Simulation summary

crystal	system	method	remark	result
hydroxylated hexagonal La<sub>2</sub>O<sub>3</sub>(0001) (10.0 OH/nm²)	surface O atom (bonded to 2 La, and to Ta of the adsorbate; 0.1 Å below the adsorbate-free surface's top heavy atom) beside the adsorbed product of the step O-H* + Ta(NtBu)(NEt2)3 → O-Ta(NtBu)(NEt2)2* + HNEt2, coverage 0.83 per nm²	r2SCAN on r2SCAN+rVV10 geometries	one of several forms of this termination; the surface is metastable, as it has a lower form; the product may have lower forms	O Bader charge (ground state) -1.28 e
monoclinic HfO<sub>2</sub>(-111) fluorinated to 18.3 F atoms/nm²	O atom (bonded to C, and to Hf of the surface) of intact adsorbed CoCp(CO)2, coverage 0.76 per nm²	r2SCAN on r2SCAN+rVV10 geometries	the surface is metastable, as it has a lower form; a bond of the surface opens	O Bader charge (ground state) -1.25 e; QTAIM charge of O in the presence of the core hole, including the hole's charge -0.76 e; extra electrons in the adsorbate's Bader volumes with the core hole relative to the ground state (overestimate of charge transfer) 0.11